Computed values

BaSr2S3 (Immm); r2SCAN meta-GGA; cell parameter a: 4.355 Å; b: 6.194 Å; unit-cell parameter c: 13.11 Å; mass density: 3.838 g/cm^3; mean nearest-neighbour distance: 3.035 Å
AsPO2F6 (P-1); r2SCAN+D3(BJ); mean atomic volume: 12.8 Å³/atom
Sc2InGaN4 (R3m), uniaxial [0001] strain of +1.6%; PET-OMAD-S (machine-learned potential); mean atomic volume: 11.2 Å³/atom
Pd2AgZn (P4/mmm); DFT-LDA; lowest zone-center optical phonon frequency (negative if imaginary): 121.5 cm-1